Computed values

compound & space group & case & functional & remark & result \\
\hline
4H-silicon carbide & #186 & defect pair of an O dopant on a C site and interstitial F, minimum-energy configuration at every charge state & r2SCAN & not checked against measurements & minimum principal component of the elastic dipole tensor for q = 0 (positive = expansive) 7.1 eV; P$_{2}$ (q = 0), elastic dipole tensor eigenvalue with P$_{1}$ ≤ P$_{2}$ ≤ P$_{3}$ (positive for expansion) 15.7 eV; largest principal value of the elastic dipole tensor in charge state 0 (positive for lattice expansion) 23.7 eV \\
HfO2 & Pca21 & interstitial Mo, in the lowest form on its migration path & PBEsol & a rival form or path lies close; not checked against measurements & minimum principal component of the elastic dipole tensor, charge state +2, Fermi level at the valence band maximum (positive for expansion) 13.9 eV; middle eigenvalue of the elastic dipole tensor, charge state +2, E$_{F}$ at the valence band maximum (positive for lattice expansion) 21.3 eV; highest principal component of the elastic dipole tensor, P$_{max}$ (charge state +2, Fermi level at the valence band maximum, positive for expansion of the host) 26.3 eV \\
AlN (aluminum nitride) & - & W dopant on an Al site, minimum-energy configuration at every charge state & DD-r2SCAN & not checked against measurements & minimum principal component of the elastic dipole tensor, charge state +2, Fermi level at the valence band maximum (positive for expansion) 1.9 eV; middle eigenvalue of the elastic dipole tensor, charge state +2, E$_{F}$ at the valence band maximum (positive for lattice expansion) 4.5 eV; highest principal component of the elastic dipole tensor, P$_{max}$ (charge state +2, Fermi level at the valence band maximum, positive for expansion of the host) 14.7 eV \\